compound  case  functional  remark  quadrupole coupling C_Q of ¹¹⁵In [MHz]
InGaZnO4 (amorphous)  In atom (bonded to 5 O; 3.73 Å from the defect) at interstitial H (charge -1; as a hydroxyl; nearest metals Zn at 2.4 Å, Ga at 2.4 Å, Zn at 2.5 Å, In at 2.7 Å and In at 2.8 Å)  LAK on r2SCAN geometries  such values missed their lab check, which had only other elements; a learned potential made the glass; metals trap two of the electrons, and in HSE06 such forms are almost never as stable as charge +1  -306